## hafnium oxide, O PKA, monoclinic baddeleyite structure, axes a < b < c, β = 99°, bonded to 4 Hf, 192-atom cell at 0 K, kicked along [-0.2 -0.29 -1], 33° from pointing at a bonded neighbour, on a line that passes 0.9 Å from the O atom 2.5 Å ahead
r2SCAN molecular dynamics results
greatest distance of the primary recoil atom from its original site for an initial kinetic energy of 39.1 eV: 4.62 angstrom
greatest distance of the primary recoil atom from its original site for an initial kinetic energy of 42.8 eV: 4.03 angstrom